SevenNet-0 (machine-learned potential) run on CuGe2La2Pd [P-6m2], uniaxially strained by +1.6% along [1-100] (remark: without LO-TO splitting) finished: highest optical phonon frequency at Γ = 185 cm-1